Calculations on La2LiZnSi2 (No. 187) with r2SCAN meta-GGA (remark: doubtful: two programs disagree under PBEsol) yield a ρ0λ along c of 20.65 10⁻¹⁶ Ω m².
With GGA-PBEsol, we obtain for SrSbBiO6 (P312) (-3% uniaxial strain along [11-20]) a mean atomic volume of 15 Å3/atom.
Calculations on Cs3RbCl4 (No. 65) with PET-OMat-S (machine-learned potential) yield a bulk modulus B0 of 12 GPa.
With GGA-PBEsol, we obtain for Hf4RuAl (No. 97) a calculated density of 12.20 g/cm³, an average distance from each atom to its closest neighbor of 2.749 Å, an a-axis lattice constant of 6.580 Å, a c lattice constant of 5.293 Å and an average distance from the Ru site to its 2 nearest neighbors of 2.647 Å.